Compound & System & Theory & Remark & Thermochemical threshold energy at 0 K [eV] \\
\hline
the gas-phase dissociative ionization e⁻ + Hdmae → (CH3)2NCH2CH2⁺ (rearranged) + OH + 2 e⁻ & parent molecule: 2-dimethylaminoethanol & ωB97M-V//ωB97X-D3(BJ) & - & 8.73 \\
the gas-phase ion-pair formation e⁻ + YCl2I → YCl2⁺ + I⁻ + e⁻ & - & ωB97M-V//ωB97X-D3(BJ) & not checked against measurements & 7.45 \\
the gas-phase dissociative electron attachment e⁻ + Mo(NtBu)2(OH) → Mo(NtBu)(OH) + NtBu⁻ & - & B2GP-PLYP-D3(BJ)//ωB97X-D3(BJ) & not checked against measurements & 4.62 \\
the gas-phase dissociative ionization e⁻ + CuCl(SMe2) → Cu(SMe2) + Cl⁺ + 2 e⁻ & - & B2GP-PLYP-D3(BJ)//ωB97X-D3(BJ) & not checked against measurements & 17.88 \\